Computed values

* gas-phase protonolysis Nb(N(CH3)2)5 + HCOOH → Nb(N(CH3)2)4(HCOO) + HN(CH3)2: PBE0-D3(BJ)//ωB97X-D3(BJ) (remark: the same calculation in ωB97M-V missed its lab check on transition metals' reaction enthalpies) reaction enthalpy at 298 K -89.5 kJ/mol
* protonolysis reaction Al(C2H5)3(g) + HBr(g) → Al(C2H5)2Br(g) + C2H6(g): CCSD(T)//ωB97X-D3(BJ) reaction enthalpy at 298 K -184.7 kJ/mol
* gas-phase ligand-exchange reaction ReF6 + BCl3 → ReClF5 + BCl2F: ωB97M-V//ωB97X-D3(BJ) (remark: not checked against measurements; strong spin-orbit coupling is left out) reaction enthalpy at 298 K -49.5 kJ/mol, Gibbs energy of reaction at 100 °C and 1 bar -55.9 kJ/mol, Gibbs energy of reaction at 200 °C and 1 bar -57.4 kJ/mol, Gibbs energy of reaction at 300 °C and 1 bar -58.8 kJ/mol, Gibbs energy of reaction at 400 °C and 1 bar -60.1 kJ/mol
* protonolysis reaction ZrCl3F(g) + HF(g) → ZrCl2F2(g) + HCl(g): CCSD(T)//ωB97X-D3(BJ) (remark: the same calculation in ωB97M-V missed its lab check on transition metals' reaction enthalpies) reaction enthalpy at 298 K -19.8 kJ/mol
* protonolysis reaction GeHI3(g) + HI(g) → GeI4(g) + H2(g): PW6B95-D3(BJ)//ωB97X-D3(BJ) reaction enthalpy at 298 K -68.5 kJ/mol
* the gas-phase protolysis Ru(C2H5)Cp(CO)2 + HBr → RuCpBr(CO)2 + C2H6: PBE0-D3(BJ)//ωB97X-D3(BJ) (remark: the same calculation in ωB97M-V missed its lab check on transition metals' reaction enthalpies) reaction enthalpy at 298 K -120.0 kJ/mol
* the gas-phase ligand exchange SiCl(CH3)3 + GeH4 → SiH(CH3)3 + GeH3Cl: r2SCAN-D4//ωB97X-D3(BJ) (remark: not checked against measurements) reaction enthalpy at 298 K 51.1 kJ/mol
* the gas-phase oxidative addition RhCl(PF3) + HF → RhHClF(PF3): PBE0-D3(BJ)//ωB97X-D3(BJ) (remark: the same calculation in ωB97M-V missed its lab check on transition metals' reaction enthalpies) reaction enthalpy at 298 K -34.2 kJ/mol
* the gas-phase oxidative addition TaHCp2 + GeH4 → TaH2(GeH3)Cp2: ωB97M-V//ωB97X-D3(BJ) (remark: this method missed its lab check on transition metals' reaction enthalpies; strong spin-orbit coupling is left out) reaction enthalpy at 298 K -154.9 kJ/mol, Gibbs energy of reaction at 100 °C and 1 bar -93.7 kJ/mol, Gibbs energy of reaction at 200 °C and 1 bar -76.9 kJ/mol, Gibbs energy of reaction at 300 °C and 1 bar -60.1 kJ/mol, Gibbs energy of reaction at 400 °C and 1 bar -43.4 kJ/mol
* gas-phase protolysis Cu(dmap)2 + HCOOH → Cu(HCOO)(dmap) + Hdmap, Hdmap: 1-dimethylamino-2-propanol, dmap: 1-dimethylamino-2-propoxide: PW6B95-D3(BJ)//ωB97X-D3(BJ) (remark: the same calculation in ωB97M-V missed its lab check on transition metals' reaction enthalpies) reaction enthalpy at 298 K 6.2 kJ/mol
* the gas-phase oxidative addition TaHCp2 + NH3 → TaH2(NH2)Cp2: r2SCAN-D4//ωB97X-D3(BJ) (remark: the same calculation in ωB97M-V missed its lab check on transition metals' reaction enthalpies; strong spin-orbit coupling is left out) reaction enthalpy at 298 K -89.5 kJ/mol
* gas-phase reaction Al(CH3CH(CH3)O)(CH3)2 + Si(OH)2(OSiH3)2 → Al(OSi(OH)(OSiH3)2)(CH3)2 + CH3CH(CH3)OH, second reactant: a molecular model of a geminal silanol; surface modeled: silica: r2SCAN-D4//ωB97X-D3(BJ) (remark: not checked against measurements; the pair has a much lower bound form, so the molecule may stay on the site instead; the new group bends back onto the metal, which a surface may not allow) reaction enthalpy at 298 K -39.7 kJ/mol